r2SCAN+rVV10 gives a MoGa₁₅Ge₄Sb₈Te₄(101) slab [P1, No. 1] a surface energy of 0.78 J/m².
r²SCAN predicts that Sr₃(BO₃)₂ [R-3c, No. 167] (non-spin-polarized) has a density of 4.26 g/cm³ and a cohesive energy of 6.26 eV/atom.
the study of doping limits (r2SCAN+rVV10, against HSE06's band edges) predicts that defect chalcopyrite CdIn₂Se₄ [I-4, No. 82] has a n-type doping limit below the conduction-band bottom of -0.26 eV and a p-type doping limit above the valence-band top of 0.81 eV.
r2SCANh predicts that the magnesium tin selenide Mg₂₆SnSe₂₇ [Fm-3m, No. 225] has a calculated band gap of 2.46 eV.
r2SCAN+rVV10 gives orthorhombic perovskite CsCaI₃ a calculated band gap of 3.93 eV.
GGA-PBEsol gives the lithium rhodium silicide LiRh₂Si₂ [P4/mbm, No. 127] a density of 6.73 g/cm³, an energy above competing phases of -10 meV/atom and a states at Fermi level of 0.23 per eV per atom.
a learned potential, on a structure that it relaxed and DFT didn't gives the magnesium zinc telluride Mg₃ZnTe₄ [P-43m, No. 215] (partner: Al(111)) a work of adhesion to Al(111) by a learned potential, on a structure that it relaxed and DFT didn't of 0.48 J/m² and a wetting ratio with Al(111) by a learned potential, on a structure that it relaxed and DFT didn't of 0.22.
r2SCAN+rVV10 gives Fe8Ga [I4/mmm] a formation energy of -0.05 eV per atom.
r²SCAN predicts that Ga₁₂Si₃₆C₃₆AsN₁₁ [Cm, No. 8] has a formation energy of -0.34 eV per atom.
r²SCAN gives a (101)-oriented surface of scandium molybdenum germanide ScMoGe [Pnma, No. 62] a work function of 3.63 eV.
r2SCAN+rVV10 predicts that Hf2Se [P63/mmc] has a density of 11.68 g/cm³, an energy above competing phases of -40 meV/atom, a cohesive energy of 6.31 eV/atom and a states at Fermi level of 0.35 per eV per atom.
r²SCAN gives a (101)-oriented surface of barium calcium silicide BaCaSi [Pnma, No. 62] a surface energy of 0.58 J/m².
r²SCAN predicts that the manganese gallium carbide Mn₃GaC [Pm-3m, No. 221] has a shear modulus of 70 GPa and a Young's modulus of 174 GPa.
GGA-PBEsol gives the Y-Cu-In compound Y₁₂Cu₅In [Immm, No. 71] a calculated band gap of 0.00 eV.
the study of a defect (r2SCAN+rVV10, against HSE06's band edges) gives Si-site vanadium in Ag₂HgSiTe₂Se₂ [C2, No. 5] a defect's formation energy in mid-gap, under the growth that favours it of 0.85 eV.
r²SCAN gives a (001)-oriented surface of niobium gallium antimonide Nb₅GaSb₂ [I4/mcm, No. 140] a surface energy of 1.76 J/m².
r²SCAN gives a neutral Cu-site vacancy (V_Cu) in Ho-Ir-Cu compound HoIrCu [Imma, No. 74] (Cu-rich) a formation energy of 1.69 eV.
r2SCAN+rVV10 predicts that a Li₂B₂Se₅(11-1) slab [C2/c, No. 15] (remark: perhaps lowered by a distortion) has a surface energy of 0.51 J/m².
r²SCAN gives Ge₂SiO₆ [Ibam, No. 72] a depth of the self-trapped electron's level of 2.36 eV and an electron self-trapping energy of 0.04 eV.
r²SCAN gives SrGa2Te4 [Cccm] a Fröhlich coupling α of the electrons of 0.63, a binding of the electrons' large polaron of 12.3 meV, a mass of the electrons' large polaron of 0.281 mₑ, an electronic permittivity behind the polarons of 7.83, a static permittivity behind the polarons of 12.2 and a mean energy of the longitudinal polar phonons of 19 meV.
r²SCAN gives the barium gadolinium oxide Ba₂GdO₄ [I4/mmm, No. 139] a largest atomic moment of 6.64 μB, a magnetisation of 0.54 T, a size of the spin polarisation at Fermi level of 100 % and a lead of parallel spins over the best other order of 16 meV per magnetic atom.
r²SCAN predicts that H at infinite dilution in zinc hafnium nitride ZnHf₄N₃ [P6₃/mmc, No. 194] has a heat of solution of H on N's site of 0.05 eV, a heat of solution of H on N's site at saturation of 0.85 eV and a change of volume by one atom of H on N's site of -0.1 Å³.
r²SCAN predicts that the (0001) surface of Sc2O3 [R-3c] (on: cation) has an adsorption energy of NH3 on a metal or metalloid ion of -1.38 eV.
B3LYP predicts that the copper cadmium selenide CuCd₁₅Se₁₆ [Im-3m, No. 229] has a formation energy of -0.51 eV per atom.
r²SCAN predicts that the V-Cr compound V₅Cr₃ [P4/mmm, No. 123] has a net magnetic moment of 0.15 μB per atom.
r²SCAN gives NiSiO3 [C2/c] a calculated band gap of 2.50 eV.
r2SCAN+rVV10 predicts that the (100) surface of Na2Ga7Ge [P-4m2] has a surface energy of 0.73 J/m².
r²SCAN gives NaGeSbO₅ [C2/c, No. 15] a density of 4.99 g/cm³, an energy above competing phases of -12 meV/atom and a cohesive energy of 4.50 eV/atom.
r²SCAN gives V2SiO7 [Pa-3] a shear modulus of 52 GPa and a Young's modulus of 124 GPa.
HSE06 with spin-orbit coupling where it matters, averaged at 300 K, over all directions gives the lead erbium copper selenide PbErCuSe₃ [Pnma, No. 62] (remark: without spin-orbit coupling) a mean hole mass in HSE06 of 0.98 mₑ.
r2SCAN+rVV10 for the defects, against the other code's G0W0 band edges gives the strontium cadmium phosphide Sr₂CdP₂ [Cmc2₁, No. 36] a p-type doping limit above G0W0's valence-band top of 0.38 eV and a n-type doping limit below G0W0's conduction-band bottom of -0.27 eV.
r²SCAN predicts that HfMoO4 [Cmmm] has a net magnetic moment of 0.33 μB per atom.